DFT results

a C dangling bond (backed by three Si) near the interface of SiO2 on the polar faces of 4H-SiC (model 3), 0.9 Å into the 4H-SiC from interface 2, the C face, (000-1), of 4H-SiC against SiO2 by r²SCAN (remark: one site in one model; the same calculation in HSE06 failed its lab check) → transition level above valence band of 4H-SiC (0/-1) 1.32 eV